According to rVV10, Sb4SeS in P-1 has a G_Hill of 9.70 GPa, a polycrystalline Young's modulus (Hill) of 24.78 GPa and a VRH Poisson's ratio of 0.278. According to WC, CuSnBi in P63mc (at 1 GPa) has an atomic volume of 23.6 Å^3/atom. At the SCAN0 level, tetragonal SrC2 in I4/mmm shows a calculated lowest direct band-gap energy E_dir of 4.722 eV. According to r2SCAN+D3(BJ), HfSnS4 in P-3m1 has a calculated E_gap of 1.38 eV. At the PET-OMAD-S (machine-learned potential) level, HfCuZn in Immm, orthorhombic shows a G_Hill of 47.71 GPa, a polycrystalline Young's modulus (Hill) of 126.0 GPa, a VRH Poisson's ratio of 0.321, a polycrystalline longitudinal elastic wave velocity vl of 4.022 km s⁻¹, a vt (polycrystal) of 2.067 km s⁻¹ and a Debye temperature from elastic constants of 278.0 K. According to GAM, KAlSi in P-6m2, hexagonal has an atomic volume of 28.4 Å^3/atom. At the SG4 level, Pb2MgSnSe4 in P2/m, monoclinic (remark: without LO-TO splitting) shows a maximum zone-center phonon frequency (no LO-TO splitting) of 187 1/cm. According to BLYP, Cs3PS3 in R3m (+1.5% uniaxial strain along [1-100]) (remark: doubtful: it relaxed to a cell whose proportions differ from the given one's by over 8%) has an E_strained − E_unstrained of 0.027 meV per atom and a σ (uniaxial, tension positive) of 0.053 GPa. According to PBEsol+D3(BJ), Ga5P3Sb2 in R3m, rhombohedral (remark: doubtful: it includes the strain energy of another functional's geometry) has an E_form of -0.16 eV atom⁻¹. According to PBEsol, Cs2SnF6 in P-3m1, trigonal has an atomic volume of 19.2 Å^3/atom. At the PBEsol level, Ir3CuAl4 in P4/mmm, tetragonal shows an intrinsic resistivity at 300 K of 13.7 μΩ cm. According to r2SCAN, MgZr3N in Pmmm, orthorhombic (-1.2% (100) biaxial strain) has a DOS near EF (about ±0.2 eV) of 0.484 states/eV per atom, an E_strained − E_unstrained of 4.317 meV per atom and an average in-plane normal stress (+ tensile, − compressive) of -3.085 GPa.